First-principles data

a-InGaZnO4 (cooling rate 3 K/ps), O atom (bonded to 2 In and 1 Ga; to 1 In and 1 Ga without the defect; 3.53 Å from the defect) at interstitial H (charge +1; as a hydroxyl; nearest metals Zn at 2.4 Å, In at 2.6 Å, In at 2.7 Å, Zn at 2.9 Å and Zn at 3.0 Å)
functional: LAK on r²SCAN geometries
remark: such values missed their lab check; a learned potential made the glass
¹⁷O quadrupole coupling C_Q (eQV_zz/h): -4.15 MHz